First-principles data

Compound; Symmetry; Case; Functional; Remark; Result
pristine (101) facet of anatase TiO2; -; "surface O atom (bonded to 2 Ti, and to Al of the adsorbate; level with the adsorbate-free surface's top heavy atom) beside intact adsorbed AlEt3, at a coverage of 0.86/nm²"; HSE06 ΔSCF on r²SCAN+rVV10 geometries; "its lab check passed, but had no case like this; at best metastable, as a reacted form is lower"; "O 1s core ionization energy (relative to the vacuum level of the surface with no adsorbate, calibrated using one experimental peak) 535.90 eV; oxygen 1s core-electron binding energy shift (ΔCEBE) from the same level in the substrate 0.26 eV"
lattice diffusion of Se in Rh; -; -; RPBE; the same calculation in r2SCAN missed its lab check; activation energy for migration of the Se–vacancy pair on Rh sites 1.34 eV
non-crystalline Ga-Zn oxide of metal composition Ga:Zn = 1:2; -; O atom (neighbours Ga at 1.82 Å (which has 4 O), Zn at 1.92 Å (4 O), Zn at 1.94 Å (4 O)), defect-free, melt-quenched sample 3, broadened by 1 eV, energy scale aligned to the experimental peak of ZnO; r²SCAN with a full core hole; "not checked against measurements; a learned potential made the glass"; "O K-edge σ_abs at peak 1 of 2 1.09 Mb; cross section at the 2nd of 2 maxima in the O K-edge NEXAFS 0.37 Mb"
SiC; P63mc; Mg on Si's site at the Si core of the basal 30° Shockley partial, 4H polytype, Burgers vector 1/3⟨1-100⟩, line along ⟨11-20⟩, glide plane (0001), core structure: glide set, with its core atoms paired along the line, one defect per 12.3 Å of line; DFT-r2SCAN; this method missed its lab check in Si; "defect–dislocation binding energy at midgap E_F, q = 0 at the core and q = -2 in the bulk, positive for attraction 1.30 eV; E_b to the dislocation (q = 0, E_b > 0 attractive) 2.60 eV; E_b to the dislocation (q = -1, E_b > 0 attractive) 1.08 eV; E_b to the dislocation (q = -2, E_b > 0 attractive) 0.76 eV"
amorphous Al2O3 on bixbyite In2O3(001); -; "Al atom (bonded to 4 O at 1.73 to 1.85 Å; 1.9 Å from the defect's centre; 0.9 Å into the amorphous Al2O3 from the interface) at an O vacancy (charge +2; 0.1 Å into the amorphous Al2O3 from the interface) in a stack"; HSE06 ΔSCF; "atoms' shifts narrowly missed their lab check; one small model of the interface; includes a wider rearrangement of the stack; the frozen core made Al's shifts 12% off in test molecules"; Al 2p binding energy shift relative to the average inside the defect-free amorphous Al2O3 0.62 eV
aqueous conversion of [Co(C2H3O2)2(H2O)4]⁺ (octahedral, singlet, ligand bound by 2 carboxyl O) to [Co(C2H3O2)2(H2O)3]⁺ (octahedral, singlet, ligand bound by 3 carboxyl O); -; "balanced by liquid water; ligand, in any protonation state: acetate"; PBE0-D3(BJ)/SMD//B3LYP-D4 with no outer waters; not checked against measurements; change in standard Gibbs free energy at 25 °C 7.1 kJ mol⁻¹
heavily doped GaP (F-43m) with 1.56% substitution of P by Se ([Se] = 3.9×10²⁰ cm⁻³); -; periodic dopants in charge state q = 0, undoped lattice parameters from r2SCAN, w/o SOC; TASK on r²SCAN geometries; the same calculation in HSE06 missed its lab check; calculated shift in bandgap energy from the undoped to the doped crystal (host-like band edges) -0.018 eV
amorphous In-Ga-Zn oxide (In:Ga:Zn = 5:1:6); -; "Zn atom (bonded to 4 O; to 5 O without the defect; 2.79 Å from the defect) at an O vacancy (charge +2; the missing O was bonded to 1 In and 2 Zn; nearest metals In at 2.2 Å, Zn at 2.7 Å, Zn at 2.8 Å, Zn at 2.8 Å and Zn at 3.0 Å)"; LAK on r²SCAN geometries; "such values missed their lab check; a learned potential made the glass; includes a lasting rearrangement of the glass; the sign means little, as η is near 1"; ⁶⁷Zn NMR quadrupolar coupling parameter C_Q -27.2 MHz
(0001)-oriented wurtzite Al0.67Sc0.33N between short-circuited ruthenium-terminated RuAl(001) electrodes; -; 8 cation planes thick, ordered alloy with zigzag chains of the rarer cation, CsCl-type RuAl strained to fit the film, abrupt single-domain model, polarized from bottom to top, with one N moved from the film's outermost layer into the electrode at the bottom interface, one per 83 Å², neutral cell, planes counted from the interface that the polarization points away from; r²SCAN+rVV10; "not checked against measurements; the electrode is strained by up to 5.5%"; "mean Bader charge per cation in cation plane 1 2.14 e; mean Bader charge per cation in cation plane 2 2.23 e; mean Bader charge per cation in cation plane 3 2.23 e; mean Bader charge per cation in cation plane 4 2.23 e; mean Bader charge per cation in cation plane 5 2.23 e; mean Bader charge per cation in cation plane 6 2.22 e"
Sr and Ti co-doped wurtzite AlN (8.33% and 8.33% of cation sites, respectively); -; zero stress, one Al40Sr4Ti4N48 SQS supercell, coherent switching path through the planar layered-hexagonal structure; r²SCAN+rVV10; not checked against measurements; "transition-state energy for polarization switching, relative to the initial polar state 263.9 meV per formula unit; ΔE between final and initial polarization states, E_final − E_initial, with dopants kept on their original sites 21.6 meV per formula unit; spontaneous polarisation along c, taken as half the switched charge 126.8 μC/cm2"
gas-phase dissociative electron attachment e⁻ + InMe(NEt2) → In(NEt2) + CH3⁻; -; -; CCSD(T)//ωB97X-D3(BJ); not checked against measurements; minimum energy thermochemically required for the reaction at 0 K 0.66 eV
baddeleyite-type hafnium dioxide; -; S_O-F_i pair, charge 0, spin 1/2, on the O site with 3 Hf at a mean 2.08 Å, about C1 symmetry, nucleus: O with 4 Hf at 2.16 to 2.31 Å, 2.94 Å from the atom with the most spin; DFT-HSE06; this charge is never the stable one; "isotropic part of the ¹⁷O hyperfine tensor -9.99 MHz; ¹⁷O dipolar hyperfine coupling T (A∥ = a_iso + 2T) -3.05 MHz; atomic spin population (Voronoi partitioning) 0.021 electrons; s-projected spin magnetization within the atom's PAW sphere 0.001 electrons; p contribution to the site's PAW-sphere spin magnetisation 0.014 electrons"
α-cristobalite SiO2(101) surface with 4.9 single silanol groups per nm²; -; "C atom (in C4H10AlO3; bonded to 2 H, O and C) of the adsorbed product of the step O-AlEt2* + O3 → O-AlEt(OOOEt)* (earlier: AlEt3 monomer binds at O-H and loses Et as C2H6), at a coverage of 0.61/nm²"; r²SCAN ΔSCF on r²SCAN+rVV10 geometries; "not checked against measurements; the product may have lower forms"; "carbon 1s core-electron binding energy shift (ΔCEBE) relative to the C site bonded to 3 H and one C in gaseous Al(C2H5)3 1.03 eV; initial-state C 1s CLS vs. C bonded to 3 H and C in gas-phase AlEt3 1.83 eV; carbon 1s shift, final-state (screening) part, relative to C bonded to 3 H and C in gaseous triethylaluminum -0.80 eV"
bare Cu(111); -; O atom (bonded to C and Sn) of intact adsorbed Sn(OMe)4, coverage 1.14 per nm²; RPBE ΔSCF on r²SCAN+rVV10 geometries; "its lab check passed, but had no case like this; partly dissociated, with a bond stretched by over 18%; a charge-transfer final state, so the main line may lie higher"; O 1s BE (vs. E_F, one-point calibration to experiment) 530.77 eV
amorphous In-Ga oxide (In:Ga = 2:1); -; "Ga atom (bonded to 5 O; to 4 O without the defect; 3.05 Å from the defect) at an O vacancy (charge 0; the missing O was bonded to 2 In and 1 Ga; nearest metals Ga at 1.7 Å, In at 1.9 Å, In at 2.4 Å, In at 3.0 Å and Ga at 3.1 Å)"; HSE06 on r²SCAN geometries; "such values missed their lab check; a learned potential made the glass"; ⁷¹Ga quadrupolar coupling constant C_Q -18.7 MHz
bare Ta(110); -; "Cl atom (bonded to Hf, and to Ta of the surface; one of 2 alike) of intact adsorbed HfCl4, coverage 0.81 per nm²"; r²SCAN+rVV10; partly dissociated, with a bond stretched by over 18%; "r(Cl-Hf) 2.47 Å; adsorbate–surface Cl–Ta bond length 2.59 Å; height above the topmost non-hydrogen atom of the adsorbate-free surface 2.8 Å"